formula; system; functional; remark; result
polar orthorhombic Hf0.5Zr0.5O2 (space group 29) with a cation-site Ce fraction of 6.25%; (001) film at +3% biaxial strain, one quasi-random Hf15Zr15Ce2O64 cell; r2SCAN+rVV10; not checked against measurements; "a lattice parameter 5.428 Å; unit-cell edge b 5.219 Å; c-axis lattice parameter 5.008 Å"
rock salt Zn0.67Mg0.33O with Be on 16.7% of the cation sites; stress-free, one quasi-random Zn24Mg16Be8O48 cell; r²SCAN; not checked against measurements; a lattice parameter 4.223 Å
layered hexagonal (held flat) AlN with Zn on 2.08% of the cation sites and O on 2.08% of the anion sites; stress-free, one quasi-random Al47ZnN47O cell; r²SCAN; not checked against measurements; "a lattice parameter 3.295 Å; c-axis lattice parameter 4.149 Å"
polar orthorhombic (Pca21) Hf0.5Zr0.5O2 with Al on 12.5% of the cation sites, Ce on 6.25% of the cation sites and compensating vacancies on 3.12% of the O sites; stress-free, one quasi-random Hf13Zr13Al4Ce2O62 cell; LDA; not checked against measurements; "a lattice parameter 5.188 Å; unit-cell edge b 4.958 Å; c-axis lattice parameter 5.025 Å"